fluorinated anatase TiO$_2$(001) carrying 4.7 atop F per square nanometre, after uptake of 0.8 HF per square nanometre, 1.28 nm² surface cell / HSE06//r2SCAN+rVV10 (remark: a rebuilt layer, which a real surface needn't reach) / vacuum level shift relative to the unmodified surface, referenced to the electrostatic potential deep in the slab -0.20 eV
initially bare amorphous Al2O3, after replacing 7.2 O per nm² by S, 1.11 nm² cell / HSE06//r2SCAN+rVV10 (remark: a rebuilt layer, which a real surface needn't reach; one patch of a glass that a learned potential made) / vacuum level shift relative to the unmodified surface, referenced to the electrostatic potential deep in the slab 1.06 eV
HCl-dosed-and-adsorbed Ge(100)(2×1)-H (one H atop each dimer atom, 1.6 HCl taken up per nm²), 1.28 nm² surface cell / HSE06//r2SCAN+rVV10 (remark: a rebuilt layer, which a real surface needn't reach; r2SCAN+rVV10 missed its lab check on level shifts) / vacuum level shift relative to the unmodified surface, referenced to the electrostatic potential deep in the slab 0.60 eV
Br-substituted bixbyite Y$_2$O$_3$(111) (initially bare, 6.2 O nm⁻² replaced, 2 Br for each), 1.94 nm² surface cell / rev-vdW-DF2//r2SCAN+rVV10 (remark: a rebuilt layer, which a real surface needn't reach) / vacuum level shift relative to the unmodified surface, referenced to the electrostatic potential deep in the slab 2.22 eV
F-terminated α-cristobalite SiO$_2$(101) surface (4.9 F/nm²) after replacement of 1.8 O atoms per nm² with 2 F each, 1.63 nm² surface cell / HSE06//r2SCAN+rVV10 / vacuum level shift relative to the unmodified surface, referenced to the electrostatic potential deep in the slab 0.09 eV
initially clean Si(111)-(2×2) adatom–rest-atom surface after adsorption of 2.6 I atoms per nm², 1.53 nm² surface cell / rev-vdW-DF2//r2SCAN+rVV10 (remark: a rebuilt layer, which a real surface needn't reach; r2SCAN+rVV10 missed its lab check on level shifts) / vacuum level shift relative to the unmodified surface, referenced to the electrostatic potential deep in the slab 0.18 eV
initially clean β-Si$_3$N$_4$(10$\bar{1}$0) surface after adsorption of 0.8 HBr molecules per nm², 1.32 nm² surface cell / HSE06//r2SCAN+rVV10 (remark: a rebuilt layer, which a real surface needn't reach) / vacuum level shift relative to the unmodified surface, referenced to the electrostatic potential deep in the slab -0.17 eV
initially bare GaN(10-10), after adsorbing 6.1 H per nm², 0.99 nm² cell / rev-vdW-DF2//r2SCAN+rVV10 / vacuum level shift relative to the unmodified surface, referenced to the electrostatic potential deep in the slab -0.14 eV